Simulation summary

Q: What does RPBE//r2SCAN+rVV10 give for the etch step (*O)2SiF2 + HCOOH(g) → (*O)SiF2(OCHO) + *OH (HCOOH breaking the Si-O back bond; once the site has reacted with 1 HF) on OH-terminated amorphous SiO2 (4.1 OH nm⁻²) (site: Si, initial bonds: F 1.57 Å, F 1.58 Å, O 1.60 Å, O 1.61 Å, bond broken: 1.61 Å, cell area: 1.45 nm²) (remark: r2SCAN+rVV10 missed its lab check on barriers; one patch of a glass that a learned potential made; one site of one small amorphous model; the surface is metastable, as it has a lower form)?
A: The energy barrier from the adsorbed reactants to the transition state is 1.04 eV, the E(TS) − E(separated reactants) is 0.83 eV and the backward activation energy Ea,b is 0.30 eV.

Q: What does r2SCAN+rVV10 give for the etch step (*Si)2(*SiF)Si• + CF4(g) → (*Si)2(*SiF)SiF + CF3(g) (the dangling bond taking F from CF4) on Si(100)-(2×1):F with one F on each dimer atom (surface unit cell of 1.18 nm²) (remark: this method missed its lab check on barriers; semilocal DFT tends to lower or remove radicals' barriers)?
A: The intrinsic activation energy (relative to the adsorbed reactant) is 1.20 eV, the energy of the transition state relative to the isolated reactants is 0.94 eV, the barrier for the reverse step, starting from the adsorbed products is 1.42 eV and the Ea,overall (largest rise from any state to a later one, incl. desorption) is 1.20 eV.